## HCO adsorbed on the (110) face of molybdenum already covered with 2.3 cyclopentadienyl ligands per square nanometer, periodic surface cell of 1.75 square nanometres
rev-vdW-DF2 results
net Bader charge on the adsorbate: -1.21 e
work function change on adsorption: 0.11 eV
highest harmonic wavenumber of the adsorbate: 2883 cm-1

## SiH2 adsorbed on α-quartz SiO2(0001) with 9.7 geminal silanols per nm², coverage 0.70 per nm², intact
r2SCAN+rVV10 results
net Bader charge on the adsorbate: 0.17 e
vacuum level shift on adsorption: 0.27 eV

## Ru(CH3C(CH2)CC(CH2)CH3)(EtCp) adsorbed on Ru(10-11)
rev-vdW-DF2 results
remark: some starts fell apart, so it may be short-lived
net Bader charge on the adsorbate: -0.63 e
work function change on adsorption (one adsorbate per 1.59 nm²): -1.16 eV
highest harmonic wavenumber of the adsorbate: 3145 cm-1

## C2H2 adsorbed on CHC-precovered Rh(111) with 3.0 CHC per nm², periodic surface cell of 1.01 square nanometres
rev-vdW-DF2 results
net Bader charge on the adsorbate: -0.30 e
work function change on adsorption: -0.29 eV
highest harmonic wavenumber of the adsorbate: 3020 cm-1

## CHF3 on the 2×1 reconstructed Si(100) surface terminated by one F per dimer atom, molecular adsorption, coverage 0.85 nm⁻²
r2SCAN+rVV10 results
net Bader charge on the adsorbate: -0.01 e
vacuum level shift on adsorption: -0.13 eV

## SO2 adsorbate on non-crystalline HfO2 with an areal density of 6.7 OH groups per nm², molecular adsorption, coverage 0.84 nm⁻²
r2SCAN+rVV10 results
remark: distant slab atoms move, so it may depend on the cell's size; one small patch, and a learned potential made the glass
net Bader charge on the adsorbate: -0.20 e
vacuum level shift on adsorption: 0.85 eV

## CH3F on Ir(111) bearing a (2×2) quarter layer of O at fcc sites, molecular adsorption, coverage 0.98 nm⁻²
r2SCAN+rVV10 results
net Bader charge on the adsorbate: 0.02 e
work function change on adsorption: -0.70 eV